First-principles data

Compound & Symmetry & System & Method & Remark & Result \\
\hline
Sr$_{3}$TiGe$_{2}$O$_{9}$ & P$\bar{3}$m1, trigonal & T = 300 K & r2SCAN meta-GGA & - & frequency below which heat is carried (50%) 105 cm-1; frequency below which heat is carried (90%) 315 cm-1 \\
Li$_{4}$Ta$_{3}$NbO$_{12}$ & R3, rhombohedral & holes & r2SCAN + spin-orbit coupling & - & Seebeck coefficient at 300 K (doping 1e+18 per cm³) 727 μV/K; Seebeck coefficient at 300 K (doping 1e+19 per cm³) 530 μV/K; Seebeck coefficient at 300 K (doping 1e+20 per cm³) 338 μV/K; Seebeck coefficient at 300 K (doping 1e+21 per cm³) 178 μV/K \\
SrAgSbS$_{3}$ & P2$_{1}$/m, monoclinic & - & r2SCAN meta-GGA & has imaginary modes & most imaginary phonon frequency -63 cm-1; highest phonon frequency 298 cm-1; highest longitudinal phonon frequency at gamma 298 cm-1 \\
Cd$_{5}$ZnO$_{6}$ & C2/m, monoclinic & electrons & r2SCAN + spin-orbit coupling & The undoped crystal's own electrons and holes change the coefficient by 10 μV/K or more up to 10¹⁸ per cm³ at 300 K, up to 10¹⁹ at 600 K and up to 10¹⁹ at 900 K, and the second set's often at heavier doping and lower temperature too. Those values hang on the gap, and on giving electrons and holes the same relaxation time. r2SCAN usually makes a gap too narrow. HSE06 gives these bands a gap of 1.02 eV & Seebeck coefficient at 300 K (doping 1e+18 per cm³) -220 μV/K; Seebeck coefficient at 300 K (doping 1e+19 per cm³) -94 μV/K; Seebeck coefficient at 300 K (doping 1e+20 per cm³) -25 μV/K \\